crystal, system, functional, remark, C_Q (e²qQ/h) of ¹⁷O [MHz]
amorphous InGaZnO4, "O atom (bonded to 1 In, 1 Ga and 2 Zn at 2.03 to 2.12 Å), defect-free, quenched sample 2", HSE06 on r2SCAN geometries, such values missed their lab check; a learned potential made the glass, -2.09